PBE predicts that ScGaAl2O6 (R3) has a ΔHf of -2.81 eV/atom.

PBE+rVV10L predicts that ordered GaSe0.75S0.25 (P3m1, #156) (remark: doubtful: it includes the strain energy of another functional's geometry) has a ΔHf of -0.58 eV/atom.

r2SCAN gives tin dioxide (Fd-3m, #227) (remark: doubtful: it includes the strain energy of another functional's geometry) a ΔHf of -1.37 eV/atom. Measurements on SnO2 (tetragonal, P42/mnm) find a formation enthalpy of -580.7 kJ/mol (298 K).

r2SCAN+rVV10 gives PdTa2P3F3 (Cm, #8) a ΔHf of -1.29 eV/atom.

MACE-MPA-0 (machine-learned potential) predicts that MnFePd3Ni3 (P4mm, #99) has a ΔHf of -0.10 eV/atom.

r2SCAN predicts that HfNbN2 (P-6m2, #187) has a ΔHf of -1.62 eV/atom.

PBEsol predicts that NbWO4 (Cmmm, #65) has a ΔHf of -2.29 eV/atom.

LDA predicts that InAlS3 (R-3c) has a ΔHf of -0.91 eV/atom.